First-principles data

1T-PtSe2 (P-3m1), sheet, 3 layers; LDA (remark: doubtful); DOS within ~0.2 eV of EF: 0.189 states/eV per atom
As2 Cu1 Y1 (P4/nmm, #129), (100)-oriented surface, slab thickness = 5.8 Å; r2SCAN (remark: doubtful); DOS within ~0.2 eV of EF: 0.382 states/eV per atom
Mo1 S4 Zr1 (Cm, #8), two-dimensional crystal, layer count 1; PBE+D3(BJ); DOS within ~0.2 eV of EF: 0.577 states/eV per atom
Mo1 P2 (Cmc2₁, #36), (010)-oriented surface, slab thickness = 22.3 Å; r2SCAN; DOS within ~0.2 eV of EF: 0.195 states/eV per atom
HfZrSi2, (100) film, about 11 Å thick (on the ordered crystal's own axes); rSCAN; DOS within ~0.2 eV of EF: 0.467 states/eV per atom
Ag1 Co1 (P6₃/mmc, #194), (101̄0)-oriented surface, slab thickness = 9.2 Å; PBEsol; DOS within ~0.2 eV of EF: 1.047 states/eV per atom; spin polarization around the Fermi energy: -67.01 %; maximum atom-resolved spin moment: 1.700 Bohr magnetons
Co1 Ni1 Si2, (110)-oriented film, thickness ≈ 9 Å, indexed as {110} in the underlying tetragonal cell, Cu substituted for the outermost Co; r2SCAN; DOS within ~0.2 eV of EF: 0.281 states/eV per atom
N2 O1 Zr2, (001)-oriented film, slab thickness of about 8 Å, indexed in the ordered cell, O atoms nearest the surface replaced with S; PBEsol; DOS within ~0.2 eV of EF: 0.088 states/eV per atom
RuCuAl4 (I422), (100) surface, 5.9 Å film; PBE; DOS within ~0.2 eV of EF: 0.710 states/eV per atom
ordered Ta₀.₅Nb₀.₅As₀.₅P₀.₅ (Imm2, #44); LDA; DOS within ~0.2 eV of EF: 0.172 states/eV per atom; mean Fermi speed: 3.364 10⁵ m/s
rock-salt YAs, (001)-oriented surface, slab thickness = 11.5 Å; PBEsol; DOS within ~0.2 eV of EF: 0.101 states/eV per atom
WSiC2 (P3m1), (11-20) surface, 4.6 Å film; PBE; DOS within ~0.2 eV of EF: 0.417 states/eV per atom
Mg₂Y Laves phase, (101̄0)-oriented surface, slab thickness = 15.6 Å; r2SCAN; DOS within ~0.2 eV of EF: 0.940 states/eV per atom
MnSiSb2 (P3m1), (11-20) surface, 4.0 Å film; PBEsol; DOS within ~0.2 eV of EF: 0.319 states/eV per atom; spin polarization around the Fermi energy: 2.03 %; maximum atom-resolved spin moment: 4.165 Bohr magnetons
Co2 Si2 Zr1 (I4/mmm, #139), (100)-oriented surface, slab thickness = 5.6 Å; LDA; DOS within ~0.2 eV of EF: 1.056 states/eV per atom
Ti2MoAl (Fm-3m), (110) surface, 8.9 Å film; PBE; DOS within ~0.2 eV of EF: 1.027 states/eV per atom
C1 Cr1 N1 Ti1 (R3m, #160), (112̄0)-oriented surface, slab thickness = 4.4 Å; PBEsol (remark: not the ground state); DOS within ~0.2 eV of EF: 0.609 states/eV per atom; spin polarization around the Fermi energy: 12.57 %; maximum atom-resolved spin moment: 0.900 Bohr magnetons
Hf1 N3 Ti2 (P3̄m1, #164), (101̄0)-oriented surface, slab thickness = 10.6 Å; BLYP; DOS within ~0.2 eV of EF: 0.454 states/eV per atom
rock-salt TiN (Fm-3m), (001) surface, 18.9 Å film; PBE; DOS within ~0.2 eV of EF: 0.390 states/eV per atom
Au, (111) film, about 7 Å thick, with Cu for the outermost Au; RPBE; DOS within ~0.2 eV of EF: 0.365 states/eV per atom
Cd1 Pt1 Y1, (110)-oriented film, t ≈ 8 Å, outermost Cd atoms replaced with Zn; optB88-vdW; DOS within ~0.2 eV of EF: 0.603 states/eV per atom
Ta2NbC3 (I4/mmm), (001) surface, 20.0 Å film; PBE; DOS within ~0.2 eV of EF: 0.295 states/eV per atom
WGe2 (I4/mmm), (001) surface, 8.3 Å film; revPBE; DOS within ~0.2 eV of EF: 0.658 states/eV per atom
Cr3B4 (Immm), (100) surface, 7.2 Å film; PBE (remark: doubtful); DOS within ~0.2 eV of EF: 0.742 states/eV per atom
hcp Ni (P6₃/mmc, #194), (101̄0)-oriented surface, slab thickness = 4.2 Å; r2SCAN+rVV10; DOS within ~0.2 eV of EF: 1.313 states/eV per atom; spin polarization around the Fermi energy: -77.97 %; maximum atom-resolved spin moment: 0.858 Bohr magnetons
Hf1 Se6 Ta1 Zr1 (Cm, #8), two-dimensional crystal, 2 monolayers; LDA; DOS within ~0.2 eV of EF: 0.330 states/eV per atom
C1 Hf2 N2 Zr1 (P3̄m1, #164), (101̄0)-oriented surface, slab thickness = 5.6 Å; PBEsol; DOS within ~0.2 eV of EF: 0.483 states/eV per atom
Ni1 Pd1 Si4 (R3̄m, #166); PBE; DOS within ~0.2 eV of EF: 0.331 states/eV per atom
In1 Li1 O1 (P4/mmm, #123); PBE; DOS within ~0.2 eV of EF: 0.157 states/eV per atom; mean Fermi speed: 7.581 10⁵ m/s
Al1 Cu3 (Pmmn, #59), (100)-oriented surface, slab thickness = 8.5 Å; LDA; DOS within ~0.2 eV of EF: 0.404 states/eV per atom
hcp Hf (P63/mmc), (10-10) surface, 13.7 Å film; PBEsol; DOS within ~0.2 eV of EF: 1.181 states/eV per atom
In, (110) film, about 10 Å thick, with Ag for the outermost In; PBE; DOS within ~0.2 eV of EF: 0.329 states/eV per atom